Relaxed structures from a DFT study of SiHF3 adsorbed on Co/Si-terminated CoSi2(110)

They can include metastable forms and reference structures, such as a clean host or a free molecule. Learned potentials proposed many of the starting structures, and made any amorphous part.

A slab (Co30F3HSi61), relaxed in rev-vdW-DF2 with the first 54 atoms held:
95
Lattice="11.3475 0 0 -3.7825 10.6985 0 0 0 25" pbc="T T F"
Co 0 0 6
Si 6.935 0.446 6
Si 9.456 1.337 6
Co 5.043 1.783 6
Si 0.63 2.229 6
Si 3.152 3.12 6
Co -1.261 3.566 6
Si 5.674 4.012 6
Si 8.195 4.904 6
Co 3.783 5.349 6
Si -0.63 5.795 6
Si 1.891 6.687 6
Co -2.522 7.132 6
Si 4.413 7.578 6
Si 6.935 8.47 6
Co 2.522 8.915 6
Si -1.891 9.361 6
Si 0.63 10.253 6
Si 1.261 0.446 7.891
Co 8.195 0.892 7.891
Si 3.783 1.337 7.891
Si 6.304 2.229 7.891
Co 1.891 2.675 7.891
Si 8.826 3.12 7.891
Si 0 4.012 7.891
Co 6.935 4.458 7.891
Si 2.522 4.904 7.891
Si 5.043 5.795 7.891
Co 0.63 6.241 7.891
Si 7.565 6.687 7.891
Si -1.261 7.578 7.891
Co 5.674 8.024 7.891
Si 1.261 8.47 7.891
Si 3.782 9.361 7.891
Co -0.63 9.807 7.891
Si 6.304 10.253 7.891
Co 0 0 9.783
Si 6.935 0.446 9.783
Si 9.456 1.337 9.783
Co 5.043 1.783 9.783
Si 0.63 2.229 9.783
Si 3.152 3.12 9.783
Co -1.261 3.566 9.783
Si 5.674 4.012 9.783
Si 8.195 4.904 9.783
Co 3.783 5.349 9.783
Si -0.63 5.795 9.783
Si 1.891 6.687 9.783
Co -2.522 7.132 9.783
Si 4.413 7.578 9.783
Si 6.935 8.47 9.783
Co 2.522 8.915 9.783
Si -1.891 9.361 9.783
Si 0.63 10.253 9.783
Co 1.89 2.675 11.61
Co 0.631 6.24 11.611
Co -0.631 9.807 11.611
Si 1.26 0.447 11.696
Co 8.195 0.893 11.688
Si 3.782 1.337 11.695
Si 6.288 2.228 11.693
Si 8.839 3.128 11.693
Si -0.001 4.012 11.695
Co 6.934 4.458 11.675
Si 2.523 4.902 11.694
Si 5.03 5.788 11.693
Si 7.582 6.687 11.693
Si -1.261 7.578 11.695
Co 5.675 8.023 11.688
Si 1.26 8.469 11.693
Si 3.769 9.357 11.691
Si 6.319 10.257 11.692
Si 6.856 0.421 13.493
Si 9.533 1.365 13.489
Si 5.62 3.995 13.507
Si 8.25 4.92 13.507
Si 4.335 7.552 13.493
Si 7.014 8.492 13.489
Co 0.024 0.008 13.568
Co 5.018 1.78 13.566
Si 0.696 2.258 13.567
Si 3.084 3.095 13.563
Co -1.239 3.578 13.566
Co 3.761 5.337 13.565
Si -0.563 5.819 13.561
Si 1.828 6.66 13.565
Co -2.496 7.136 13.566
Co 2.495 8.907 13.562
Si -1.823 9.382 13.565
Si 0.564 10.231 13.565
F 8.547 0.361 16.783
F 5.631 8.636 16.795
F 7.298 10.598 16.824
Si 5.889 10.097 17.355
H 5.865 10.097 18.822

A slab (Co30F3HSi61), relaxed in rev-vdW-DF2 with the first 54 atoms held:
95
Lattice="11.3475 0 0 -3.7825 10.6985 0 0 0 25" pbc="T T F"
Co 0 0 6
Si 6.935 0.446 6
Si 9.456 1.337 6
Co 5.043 1.783 6
Si 0.63 2.229 6
Si 3.152 3.12 6
Co -1.261 3.566 6
Si 5.674 4.012 6
Si 8.195 4.904 6
Co 3.783 5.349 6
Si -0.63 5.795 6
Si 1.891 6.687 6
Co -2.522 7.132 6
Si 4.413 7.578 6
Si 6.935 8.47 6
Co 2.522 8.915 6
Si -1.891 9.361 6
Si 0.63 10.253 6
Si 1.261 0.446 7.891
Co 8.195 0.892 7.891
Si 3.783 1.337 7.891
Si 6.304 2.229 7.891
Co 1.891 2.675 7.891
Si 8.826 3.12 7.891
Si 0 4.012 7.891
Co 6.935 4.458 7.891
Si 2.522 4.904 7.891
Si 5.043 5.795 7.891
Co 0.63 6.241 7.891
Si 7.565 6.687 7.891
Si -1.261 7.578 7.891
Co 5.674 8.024 7.891
Si 1.261 8.47 7.891
Si 3.782 9.361 7.891
Co -0.63 9.807 7.891
Si 6.304 10.253 7.891
Co 0 0 9.783
Si 6.935 0.446 9.783
Si 9.456 1.337 9.783
Co 5.043 1.783 9.783
Si 0.63 2.229 9.783
Si 3.152 3.12 9.783
Co -1.261 3.566 9.783
Si 5.674 4.012 9.783
Si 8.195 4.904 9.783
Co 3.783 5.349 9.783
Si -0.63 5.795 9.783
Si 1.891 6.687 9.783
Co -2.522 7.132 9.783
Si 4.413 7.578 9.783
Si 6.935 8.47 9.783
Co 2.522 8.915 9.783
Si -1.891 9.361 9.783
Si 0.63 10.253 9.783
Co 8.195 0.891 11.609
Co 6.934 4.458 11.612
Co 5.673 8.023 11.608
Si 1.247 0.44 11.692
Si 3.798 1.34 11.694
Si 6.303 2.228 11.696
Co 1.891 2.674 11.684
Si 8.826 3.119 11.694
Si -0.015 4.01 11.692
Si 2.535 4.909 11.693
Si 5.041 5.795 11.696
Co 0.631 6.243 11.677
Si 7.565 6.687 11.695
Si -1.276 7.574 11.693
Si 1.279 8.475 11.7
Si 3.779 9.36 11.701
Co -0.629 9.806 11.678
Si 6.304 10.251 11.694
Si 0.559 2.204 13.497
Si 3.221 3.141 13.498
Si -0.69 5.777 13.505
Si 1.947 6.702 13.506
Si -1.952 9.343 13.503
Si 0.687 10.272 13.504
Si 7.003 0.476 13.56
Si 9.39 1.312 13.567
Co 5.067 1.788 13.568
Co 10.063 3.561 13.563
Si 5.736 4.036 13.563
Si 8.132 4.882 13.562
Co 3.802 5.358 13.567
Co 8.804 7.126 13.565
Si 4.482 7.601 13.556
Si 6.867 8.443 13.566
Co 2.544 8.924 13.579
Co 7.541 10.688 13.564
F 2.653 9.037 16.636
H 5.02 9.91 16.641
F 4.621 7.482 17.192
Si 4.099 8.976 17.298
F 3.936 9.334 18.833

A slab (Co30F3HSi61), relaxed in rev-vdW-DF2 with the first 54 atoms held:
95
Lattice="11.3475 0 0 -3.7825 10.6985 0 0 0 25" pbc="T T F"
Co 0 0 6
Si 6.935 0.446 6
Si 9.456 1.337 6
Co 5.043 1.783 6
Si 0.63 2.229 6
Si 3.152 3.12 6
Co -1.261 3.566 6
Si 5.674 4.012 6
Si 8.195 4.904 6
Co 3.783 5.349 6
Si -0.63 5.795 6
Si 1.891 6.687 6
Co -2.522 7.132 6
Si 4.413 7.578 6
Si 6.935 8.47 6
Co 2.522 8.915 6
Si -1.891 9.361 6
Si 0.63 10.253 6
Si 1.261 0.446 7.891
Co 8.195 0.892 7.891
Si 3.783 1.337 7.891
Si 6.304 2.229 7.891
Co 1.891 2.675 7.891
Si 8.826 3.12 7.891
Si 0 4.012 7.891
Co 6.935 4.458 7.891
Si 2.522 4.904 7.891
Si 5.043 5.795 7.891
Co 0.63 6.241 7.891
Si 7.565 6.687 7.891
Si -1.261 7.578 7.891
Co 5.674 8.024 7.891
Si 1.261 8.47 7.891
Si 3.782 9.361 7.891
Co -0.63 9.807 7.891
Si 6.304 10.253 7.891
Co 0 0 9.783
Si 6.935 0.446 9.783
Si 9.456 1.337 9.783
Co 5.043 1.783 9.783
Si 0.63 2.229 9.783
Si 3.152 3.12 9.783
Co -1.261 3.566 9.783
Si 5.674 4.012 9.783
Si 8.195 4.904 9.783
Co 3.783 5.349 9.783
Si -0.63 5.795 9.783
Si 1.891 6.687 9.783
Co -2.522 7.132 9.783
Si 4.413 7.578 9.783
Si 6.935 8.47 9.783
Co 2.522 8.915 9.783
Si -1.891 9.361 9.783
Si 0.63 10.253 9.783
Co 1.891 2.674 11.612
Co 0.63 6.241 11.614
Co -0.631 9.806 11.611
Si 1.258 0.445 11.699
Co 8.196 0.891 11.676
Si 3.784 1.336 11.695
Si 6.291 2.224 11.693
Si 8.841 3.123 11.693
Si -0.002 4.012 11.695
Co 6.934 4.458 11.681
Si 2.523 4.903 11.695
Si 5.029 5.793 11.693
Si 7.578 6.692 11.693
Si -1.263 7.577 11.695
Co 5.674 8.025 11.675
Si 1.263 8.47 11.695
Si 3.768 9.357 11.694
Si 6.321 10.258 11.697
Si 6.879 0.428 13.506
Si 9.51 1.355 13.506
Si 5.609 3.991 13.501
Si 8.259 4.923 13.501
Si 4.358 7.562 13.506
Si 6.987 8.484 13.508
Co 0.021 0.007 13.574
Co 5.023 1.774 13.565
Si 0.691 2.255 13.558
Si 3.092 3.099 13.562
Co -1.24 3.571 13.568
Co 3.761 5.345 13.565
Si -0.572 5.818 13.561
Si 1.831 6.666 13.56
Co -2.503 7.14 13.566
Co 2.501 8.909 13.567
Si -1.829 9.382 13.553
Si 0.569 10.228 13.562
F 0.212 0.145 16.731
F 2.624 1.046 16.833
F -1.615 9.234 17.186
Si -2.167 10.695 17.459
H 1.465 0.226 18.9

A slab (Co30F3HSi61), relaxed in rev-vdW-DF2 with the first 54 atoms held:
95
Lattice="11.3475 0 0 -3.7825 10.6985 0 0 0 25" pbc="T T F"
Co 0 0 6
Si 6.935 0.446 6
Si 9.456 1.337 6
Co 5.043 1.783 6
Si 0.63 2.229 6
Si 3.152 3.12 6
Co -1.261 3.566 6
Si 5.674 4.012 6
Si 8.195 4.904 6
Co 3.783 5.349 6
Si -0.63 5.795 6
Si 1.891 6.687 6
Co -2.522 7.132 6
Si 4.413 7.578 6
Si 6.935 8.47 6
Co 2.522 8.915 6
Si -1.891 9.361 6
Si 0.63 10.253 6
Si 1.261 0.446 7.891
Co 8.195 0.892 7.891
Si 3.783 1.337 7.891
Si 6.304 2.229 7.891
Co 1.891 2.675 7.891
Si 8.826 3.12 7.891
Si 0 4.012 7.891
Co 6.935 4.458 7.891
Si 2.522 4.904 7.891
Si 5.043 5.795 7.891
Co 0.63 6.241 7.891
Si 7.565 6.687 7.891
Si -1.261 7.578 7.891
Co 5.674 8.024 7.891
Si 1.261 8.47 7.891
Si 3.782 9.361 7.891
Co -0.63 9.807 7.891
Si 6.304 10.253 7.891
Co 0 0 9.783
Si 6.935 0.446 9.783
Si 9.456 1.337 9.783
Co 5.043 1.783 9.783
Si 0.63 2.229 9.783
Si 3.152 3.12 9.783
Co -1.261 3.566 9.783
Si 5.674 4.012 9.783
Si 8.195 4.904 9.783
Co 3.783 5.349 9.783
Si -0.63 5.795 9.783
Si 1.891 6.687 9.783
Co -2.522 7.132 9.783
Si 4.413 7.578 9.783
Si 6.935 8.47 9.783
Co 2.522 8.915 9.783
Si -1.891 9.361 9.783
Si 0.63 10.253 9.783
Co 1.892 2.675 11.608
Co 0.632 6.241 11.609
Co -0.63 9.807 11.612
Si 1.261 0.447 11.694
Co 8.195 0.892 11.684
Si 3.784 1.337 11.695
Si 6.289 2.226 11.693
Si 8.84 3.127 11.693
Si 0 4.013 11.695
Co 6.933 4.459 11.678
Si 2.525 4.905 11.701
Si 5.025 5.79 11.699
Si 7.58 6.691 11.693
Si -1.261 7.577 11.695
Co 5.673 8.022 11.678
Si 1.263 8.469 11.696
Si 3.768 9.356 11.693
Si 6.319 10.255 11.693
Si 6.867 0.424 13.499
Si 9.527 1.361 13.497
Si 5.619 3.993 13.505
Si 8.256 4.922 13.504
Si 4.355 7.562 13.504
Si 6.996 8.489 13.504
Co 0.024 0.007 13.564
Co 5.022 1.778 13.567
Si 0.697 2.255 13.566
Si 3.085 3.092 13.555
Co -1.237 3.577 13.565
Co 3.759 5.342 13.579
Si -0.563 5.822 13.566
Si 1.821 6.665 13.561
Co -2.5 7.139 13.565
Co 2.501 8.906 13.568
Si -1.828 9.384 13.562
Si 0.568 10.229 13.563
F 3.619 5.323 16.641
H 1.204 4.593 16.665
F 2.991 2.889 17.174
Si 2.509 4.395 17.305
F 2.442 4.758 18.846

A slab (Co30F3HSi61), relaxed in rev-vdW-DF2 with the first 54 atoms held:
95
Lattice="11.3475 0 0 -3.7825 10.6985 0 0 0 25" pbc="T T F"
Co 0 0 6
Si 6.935 0.446 6
Si 9.456 1.337 6
Co 5.043 1.783 6
Si 0.63 2.229 6
Si 3.152 3.12 6
Co -1.261 3.566 6
Si 5.674 4.012 6
Si 8.195 4.904 6
Co 3.783 5.349 6
Si -0.63 5.795 6
Si 1.891 6.687 6
Co -2.522 7.132 6
Si 4.413 7.578 6
Si 6.935 8.47 6
Co 2.522 8.915 6
Si -1.891 9.361 6
Si 0.63 10.253 6
Si 1.261 0.446 7.891
Co 8.195 0.892 7.891
Si 3.783 1.337 7.891
Si 6.304 2.229 7.891
Co 1.891 2.675 7.891
Si 8.826 3.12 7.891
Si 0 4.012 7.891
Co 6.935 4.458 7.891
Si 2.522 4.904 7.891
Si 5.043 5.795 7.891
Co 0.63 6.241 7.891
Si 7.565 6.687 7.891
Si -1.261 7.578 7.891
Co 5.674 8.024 7.891
Si 1.261 8.47 7.891
Si 3.782 9.361 7.891
Co -0.63 9.807 7.891
Si 6.304 10.253 7.891
Co 0 0 9.783
Si 6.935 0.446 9.783
Si 9.456 1.337 9.783
Co 5.043 1.783 9.783
Si 0.63 2.229 9.783
Si 3.152 3.12 9.783
Co -1.261 3.566 9.783
Si 5.674 4.012 9.783
Si 8.195 4.904 9.783
Co 3.783 5.349 9.783
Si -0.63 5.795 9.783
Si 1.891 6.687 9.783
Co -2.522 7.132 9.783
Si 4.413 7.578 9.783
Si 6.935 8.47 9.783
Co 2.522 8.915 9.783
Si -1.891 9.361 9.783
Si 0.63 10.253 9.783
Co 8.195 0.893 11.61
Co 6.936 4.457 11.61
Co 5.674 8.024 11.61
Si 1.244 0.445 11.694
Si 3.795 1.346 11.692
Si 6.304 2.229 11.694
Co 1.891 2.674 11.675
Si 8.827 3.12 11.695
Si -0.014 4.004 11.694
Si 2.538 4.903 11.692
Si 5.044 5.795 11.694
Co 0.63 6.239 11.692
Si 7.564 6.685 11.693
Si -1.275 7.574 11.691
Si 1.274 8.473 11.689
Si 3.785 9.363 11.692
Co -0.631 9.808 11.691
Si 6.304 10.253 11.695
Si 0.578 2.212 13.508
Si 3.206 3.137 13.508
Si -0.712 5.768 13.492
Si 1.976 6.713 13.485
Si -1.973 9.335 13.493
Si 0.713 10.281 13.486
Si 7 0.474 13.567
Si 9.387 1.312 13.563
Co 5.066 1.796 13.564
Co 10.065 3.553 13.566
Si 5.742 4.037 13.561
Si 8.131 4.875 13.567
Co 3.81 5.352 13.564
Co 8.798 7.123 13.562
Si 4.48 7.6 13.565
Si 6.867 8.449 13.565
Co 2.549 8.925 13.562
Co 7.539 10.696 13.567
F 0.65 6.879 16.745
F -0.225 9.295 16.744
H 2.251 8.825 16.766
Si 0.949 8.354 17.252
F 0.912 8.341 18.836
